Neutral interstitial strontium (Sr_i) in Sr2In7Ge (space group #115) (30-atom supercell, elemental reference states) was studied in DFT-HSE06 (remark: doubtful: it includes the strain energy of another functional's geometry), where its formation energy equals 2.9 eV.

Within rev-vdW-DF2, a neutral S vacancy (site 2 of 5) in TaW3S5Se3 (space group P1) (24-atom cell, from the pure elements) (remark: doubtful: it includes the strain energy of another functional's geometry) is found to have a formation energy of 3.3 eV.

A neutral N vacancy (site 4 of 5) in InGaN2 (space group Amm2) (32-atom cell, from the pure elements) was studied in DFT-PBEsol, where its formation energy equals 2.7 eV.

A neutral nitrogen vacancy defect (VN) (site 2 of 5) in Ga2B3N5 (space group #8) (30-atom supercell, elemental reference states) was studied in rMS-RPBEl (remark: doubtful: it includes the strain energy of another functional's geometry), where its formation energy equals 2.4 eV.